At the MS-B86bl level, Mo4Ti5 (P-3m1, trigonal) shows a computed Eg of 0.0 eV.
At the SCAN level, CsBrF2 (R-3m, rhombohedral) shows a computed Eg of 3.6 eV.
At the DFT-PBEsol level, Zn3CdGeO6 (R3m, rhombohedral) shows an E_form of -1.3 eV atom⁻¹.
At the DFT-PBEsol level, Mo4FeSc (C2/m, monoclinic) shows a volume per atom of 15 Å³/atom.
According to DFT-PBEsol, In6AlAs6Bi (R3m, rhombohedral) has a volume per atom of 29 Å³/atom.
At the DFT-HSE06 level, Ba4Al6O12Te (I-43m) (on the lattice of Sr4Al6O12Te) shows a ⟨dNN⟩ of 1.956 angstrom and a mean Ba-site bond distance (CN = 3) of 2.651 angstrom.
According to PET-OMat-S (machine-learned potential), Pd4Cu3Sn2 (C2/m) has a bulk modulus K of 139 GPa.
At the DFT (LDA) level, C6Cl8O4 (P-1, triclinic) (under 3 GPa pressure) shows a volume per atom of 14 Å³/atom.
At the DFT-PBEsol level, NiW2TiSi4 (Pm, monoclinic) shows a volume per atom of 14 Å³/atom.
At the BEEF-vdW level, Fe2NbB4 (Immm, orthorhombic) shows a density of states N(E) averaged over approximately EF ± 0.2 eV of 0.578 states/eV per atom, a spin polarisation near the Fermi level of -59.58 % and a largest atomic spin magnetic moment of 1.056 μB.
At the GFN1-xTB (tight binding) level, Ti3S4SeTe (P3m1) (at 4 GPa) (remark: doubtful: it relaxed to a cell whose proportions differ from the given one's by over 8%) shows a volume per atom of 17 Å³/atom.
At the AK13 level, C9H5N (P-1, triclinic) (remark: doubtful) shows an average electron effective mass of 4.55 m₀.